Q: What does ωB97X-D3(BJ) give for the reactant complex of the gas-phase protolysis Ti(CH3CH(CH3)O)4 + CH3OH → Ti(CH3CH(CH3)O)3(CH3O) + CH3CH(CH3)OH (singlet)?
A: The r_Ti–O (bond cleaved in the reaction) is 1.86 Å, the Ti–O Mayer BO (bond cleaved in the reaction) is 0.83, the r_H–O (bond cleaved in the reaction) is 0.97 Å, the H–O Mayer BO (bond cleaved in the reaction) is 0.90, the Ti-O bond distance (bond that forms during the reaction) is 2.41 Å and the Mayer bond order (MBO) of the Ti–O bond created during the reaction is 0.29.

Task: estimate the B3LYP-D4/C-PCM result for the second intermediate in the aqueous cleavage of the Ti-O bond of TiF3-OSi(OH)3 (a cluster model of a silicate of Ti) by HF2⁻ (3 further explicit waters, etchant at 1 mol/L, a path on which the metal first binds the new group; at this point: with the bond whole and a new group other than water on the metal).
Answer: internuclear distance of the scissile Ti–O bond to the leaving group 1.895 Å